First-principles data

A 2D sheet of Ge4TeSe3 was studied in PBE, where its ΔE_mix vs. isostructural 2D GeSe and 2D GeTe equals 8.388 meV per atom.
Within PBE, a sheet of Bi2Br3I3 (Cm) (2 layers) (remark: doubtful) is found to have an electron affinity (EA) of 3.93 eV.